Calculated properties

aminated monoclinic HfO2(001), with 3.8 bridging NH2 and 3.8 bridging OH per nm², P atom (bonded to 3 H, and to Hf of the surface) of intact adsorbed PH3, coverage 0.95 per nm² by r2SCAN ΔSCF on r2SCAN+rVV10 geometries (remark: not checked against measurements; the surface is metastable, as it has a lower form) => ΔBE(P 2p3/2) vs. gas-phase PH3 (reference P bonded to 3 H) -0.94 eV, initial-state P 2p3/2 chemical shift referenced to P bonded to 3 H atoms in the free PH3 molecule 0.70 eV, final-state component ΔE_final of the P 2p3/2 shift from P bonded to 3 H in PH3 gas -1.64 eV